Calculations on the (001) surface of Ta2WC3 (I4/mmm) (19.8 Å film) with r2SCAN yield a density of states within about 0.2 eV of the Fermi level of 0.348 states/eV per atom. With r2SCAN, we obtain for the (101) surface of FePt4Zn (P4/mmm) (10.6 Å film) a density of states within about 0.2 eV of the Fermi level of 0.576 states/eV per atom, a spin polarisation near the Fermi level of -22.23 % and a largest spin moment on one atom of 3.380 μB. With HSE06, we obtain for Bi substituting for Te (site 1 of 3) in Ta2Mo2Se5Te3 (P3m1) (1 in 9) (remark: doubtful: it includes the strain energy of another functional's geometry) a substitution energy of 1.41 eV. With TASK, we obtain for the Te_{I} defect (next to 5 Na and 1 Tl) in orthorhombic Na₃TlI₄ (Cmmm, No. 65) (12.5% Te) a net spin moment of the cell of 0.998 μB and a largest spin moment on one atom of 0.365 μB. Calculations on the As_{S} defect (2-fold site) in rhombohedral SrB₂S₄ (R-3, No. 148) (1 in 24) with r2SCAN yield a net spin moment of the cell of 1.002 μB and a largest spin moment on one atom of 0.315 μB. Calculations on the (101) surface of Rb2PdI6 (I4/m) (12.7 Å film) with SevenNet-0 (machine-learned potential) (remark: doubtful) yield a surface energy of 0.03 J/m2. Calculations on Sr substituting for La in MgLa2ZrO6 (P21/c) (1 in 8) with PBEsol yield a net spin moment of the cell of 0.942 μB and a largest spin moment on one atom of 0.053 μB. With HISS, we obtain for the (010) surface of Al5NAs4 (Cm) (3.8 Å film) an ionization potential of 6.31 eV.